An O atom (bonded to 2 Ga and 1 Zn; 3.09 Å from the defect) at an O vacancy with one H 3.9 Å away (charge -1; as H on metal; the missing O was bonded to 1 Ga and 3 Zn; the metals nearest to the vacant site are Ga at 1.6 Å, Zn at 1.6 Å, Ga at 2.0 Å, Ga at 3.2 Å and Ga at 3.3 Å) in amorphous In-Ga-Zn-O (In:Ga:Zn = 1:3:2) was studied in r²SCAN (remark: not checked against measurements; a learned potential made the glass; it may ionize in a larger cell; metals trap two of the electrons, and in HSE06 such forms are almost never as stable as charge +1; without the cell's charged background, about 0.2 eV higher per unit of positive charge; with the core hole its sign may differ), where its initial-state O 1s binding-energy shift (relative to its element's mean in the defect-free film) equals -0.39 eV and its initial-state O 1s binding-energy shift (relative to the same atom without the defect) equals -0.27 eV.
Within HISS, interstitial hydrogen near the interfaces of Si3N4 with the two polar faces of Al0.25Ga0.75N (2.0 Å into the amorphous Si3N4 from interface 2, the N face, (000-1), of Al0.25Ga0.75N against Si3N4, bonded to 1 N at charge +1, bonded to 1 N at charge -1) (remark: one site in one model; a metastable level in HSE06; includes a wider rearrangement of the stack; the defect moves or rebonds away from this site; the H stays a proton, with its electrons on the stack's own atoms; not converged with the cell's size; the same calculation in HSE06 missed its lab check) is found to have a transition level above valence band of Al0.25Ga0.75N (0/-1) of 1.44 eV.